DFT results

We ran DFT (PBEsol) on a neutral In vacancy (site 1 of 3) in YSc2In3N6 (P3m1) (36-atom cell) (remark: doubtful: the moment doesn't fit the electron count, so bands are partly filled on this k-mesh) and found that its total spin magnetic moment of the cell is 1.183 μB and its maximum site-projected spin moment is 0.219 μB.
We ran DFT (PBEsol) on Bi substituting for Si (site 2 of 5) in SnSi5C6 (P3m1) (1 in 20) (remark: doubtful) and found that its total spin magnetic moment of the cell is 0.232 μB and its maximum site-projected spin moment is 0.024 μB.
When Cu substituting for Mg (site 1 of 2) in Mg2SnSiN4 (I-4) (1 in 8) is calculated with DFT (LDA), the total spin magnetic moment of the cell is 1 μB and the maximum site-projected spin moment is 0.433 μB.
We ran DFT (PBEsol) on a neutral Cd vacancy (4-fold site) in Cd2PI (P3m1) (36-atom cell) (remark: doubtful: the moment doesn't fit the electron count, so bands are partly filled on this k-mesh) and found that its total spin magnetic moment of the cell is 0.999 μB and its maximum site-projected spin moment is 0.365 μB.
When Ag substituting for Cd in α-CdSO4 (Pmn21) (1 in 4) is calculated with AM05+U (remark: doubtful), the total spin magnetic moment of the cell is 0.333 μB and the maximum site-projected spin moment is 0.142 μB.
When the As_Se defect in tetradymite-type Bi₂Se₂Te (7.14% As doping) is calculated with PBE+D3(BJ) (remark: doubtful: the moment doesn't fit the electron count, so bands are partly filled on this k-mesh), the total spin magnetic moment of the cell is 0.514 μB and the maximum site-projected spin moment is 0.072 μB.
We ran DFT (LDA) on the neutral V_Cs defect (12-fold site) in tetragonal Cs₃NbO₈ (I4̄2m) (48-atom supercell) and found that its total spin magnetic moment of the cell is 0.999 μB and its maximum site-projected spin moment is 0.090 μB.
We ran revTPSS on the neutral V_Y defect in rhombohedral LuO₃Y (R32) (30-atom supercell) and found that its total spin magnetic moment of the cell is 3 μB and its maximum site-projected spin moment is 0.607 μB.